[r2SCAN+rVV10] cesium rubidium indium phosphide (CsRb2InP2) (space group Ibam): electron band mass = 0.23 m0
[r2SCAN+rVV10] thallium bismuth cadmium chloride (TlBiCdCl6) (space group P-31c): electron band mass = 1.10 m0
[r2SCAN+rVV10] rubidium lithium chloride (Rb2LiCl3) (space group Cmcm): electron band mass = 0.44 m0
[r2SCAN+U+rVV10] MoBr3 (space group P63/mcm): electron band mass = 2.10 m0
[r2SCAN+rVV10] rubidium cadmium zinc phosphide (Rb2CdZnP2) (space group P-6m2): electron band mass = 0.12 m0
[r²SCAN] K6H3ClF2 (space group C2/m): electron band mass = 0.58 m0
[r2SCAN+rVV10] Sr(SeH)Br (space group C2/m): electron band mass = 0.62 m0
[r2SCAN+rVV10] rubidium silver vanadium sulfide (Rb2AgVS4) (space group Fddd): electron band mass = 5.20 m0